We ran r²SCAN+rVV10 on Ni-site Zn in Ti3Ni [Pm-3n, cubic] (substituted fraction x = 1/8) and found that its substitution energy is 0.13 eV.